C in Fd-3m, B on C's site next to Mg on C's site, charge -1, C3v symmetry; RPBE at r2SCAN's lattice; mean distance from B to 3 C neighbours (for the defect's B): 1.515 Å
zinc-blende SiC, B dopant on a Si site paired with a N dopant on a C site, 3C, charge state 0, point group C3v; PBEsol at r2SCAN's lattice; mean distance from B to 3 C neighbours (for the defect's B): 1.664 Å; mean distance from N to 3 Si neighbours (for the defect's N): 1.823 Å